Simulation summary

r2SCAN gives MgZnO2 (space group P-6m2) a calculated band gap E$_g$ of 1.8 eV. When Mg0.5Zn0.5O (alloy) is measured, the band gap is 4.5 eV (film).
HISS gives Ga$_4$GeSb$_2$Te(100) (space group I$\bar{4}$2m) (6.0 Å thick film) a calculated band gap E$_g$ of 0.8 eV.
HSE06 gives the (100) surface of MgSbSe2I (space group C2/m) (6.6 Å film) a calculated band gap E$_g$ of 1.6 eV.
HSE03 gives Mn$_2$Fe$_4$CoNi$_2$Pd$_3$ (space group Pmm2) a calculated band gap E$_g$ of 0.0 eV.
HSE06 gives Y$_8$Zn$_2$In(110) (space group C2/m) (9.6 Å thick film) a calculated band gap E$_g$ of 0.0 eV.
N12-SX gives LaIrPtSi$_2$ (space group P4/nmm) a calculated band gap E$_g$ of 0.0 eV.
HSE06 predicts that Ir$_2$Al$_8$Ge(010) (space group C2/m) (7.1 Å thick film) has a calculated band gap E$_g$ of 0.0 eV.
OFR2 predicts that Ba$_3$SrTaNbO$_9$ (space group P3m1) has a calculated band gap E$_g$ of 3.3 eV.